Computed values

crystal & symmetry & system & method & volume [Å³ per atom] \\
\hline
CdMg4O5 & I-4m2 & -1.6% biaxial strain in the (001) plane & PET-OMat-S (machine-learned potential) & 13.0 \\